Simulation summary

Q: What does LDA on r²SCAN+rVV10 geometries give for a polar Pca2_1 Hf0.5Zr0.5O2(001) slab between the (110) faces of two platinum electrodes shorted together (8 cation planes thick, ordered alloy, fcc Pt strained to fit the film, abrupt single-domain model, polarization counted from cubic fluorite) (remark: the same calculation in HSE06 missed its lab check; the electrode is strained by up to 5.7%; an electrode reconstructed)?
A: The hole barrier (interface that the polarization points toward) is 1.09 eV.